{"compound": "PdZrWSe6", "system": "neutral W antisite on the Se site (W_Se) (site 6 of 6) in a sheet, supercell of 27 atoms", "method": "PBEsol", "density of states within about 0.4 eV of the Fermi level [states/eV per atom]": 0.328}
{"compound": "TiPt4S10", "space_group": "P-3m1", "system": "neutral S vacancy (site 1 of 5), 45-atom cell", "method": "rVV10", "density of states within about 0.4 eV of the Fermi level [states/eV per atom]": 0.237}